Calculated properties

| crystal | case | method | remark | ground-state q_Bader(F) [e] | QTAIM charge of F in the presence of the core hole, including the hole's charge [e] | number of electrons gained by the adsorbate on core-hole formation from Bader analysis, which overestimates the charge transfer |
|---|---|---|---|---|---|---|
| amorphous SiO2 with 2.1 OSiMe3 and 2.1 OH per nm² | F atom (bonded to Si of the surface) of reacted MoF6 (split into CH3F5Mo (with CH3 from the slab, with no bond to the surface) and F (on Si)), areal coverage of 0.69 per square nanometer | r2SCAN on r2SCAN+rVV10 geometries | one small patch, and a learned potential made the glass; the surface is metastable, as it has a lower form; other products may be lower | -0.85 | -0.05 | 0.24 |